Computed values

## CaCu5-type YCo$_{5}$
DFT-r2SCAN results
net moment: 1.32 μB per atom
lab value: saturation moment per atom 1.38 μB

## Ho$_{3}$Ac(OH)$_{12}$ (#174)
DFT-r2SCAN results
volume: 9.1 Å³ per atom

## Cs7AgSn8I8O48 (P3)
r2SCANh results
energy of formation: -1.06 eV per atom

## CsBa3Mg7Al9N16 (P1)
DFT-r2SCAN results
energy of formation: -1.19 eV per atom

## RuTeSe (#198)
DFT-r2SCAN results
volume: 20.0 Å³ per atom

## (100) Mg$_{5}$In$_{4}$Ga$_{4}$Se$_{17}$ surface (#82)
r2SCAN+rVV10 results
surface energy: 0.59 J/m²

## Rb2PrTe2Br (P-3m1)
r2SCAN+rVV10 results
volume: 39.6 Å³ per atom

## (210) WCoP surface (#62)
RPBE results
adsorption energy of whole N2 in RPBE: -0.55 eV

## SrNi$_{2}$Al$_{3}$ (#63)
DFT-r2SCAN results
shear modulus: 53 GPa
Young's modulus: 132 GPa

## MoB$_{2}$O$_{6}$ (#5)
r2SCAN+U results
net moment: 0.00 μB per atom

## CsCuAl$_{2}$Te$_{4}$ (#46)
r2SCAN+rVV10 results
bulk modulus: 15 GPa

## (130) CsGaSe$_{2}$-mC16 surface
r2SCAN+rVV10 results
surface energy: 0.25 J/m²

## Ca5Mg4V6O24 (I4122), (001) surface
DFT-r2SCAN results
surface energy: 0.98 J/m²

## Cu$_{24}$Al$_{7}$As (#221)
DFT-r2SCAN results
net moment: 0.00 μB per atom

## Sr5V3O13 (P63/m)
r2SCAN+U results
energy of formation: -2.98 eV per atom

## LiCuZnTe$_{2}$ (#8), NSP calculation
DFT-HSE06 results
calculated band gap: 1.70 eV